DFT results

With SevenNet-0 (machine-learned potential), we obtain for neutral Cu_i in phenacite-type germanium(IV) nitride (28-atom cell, N-rich) an energy of formation of 2.3 eV.
Calculations on a two-dimensional (2D) nanosheet of WMoSe4 with DFT (PBE) yield an ionization potential of 5.2 eV.
With DFT-LDA, we obtain for a two-dimensional (2D) nanosheet of Cd2ZnCl6 (No. 12) (2 layers) an E_vac − E_CBM of 4.5 eV.
Calculations on Pb_Cu (6-fold site) in Ba2NaAgCu2O4 (No. 2) (1 in 6) with DFT (PBE) yield a ΔE_sub of 1.1 eV.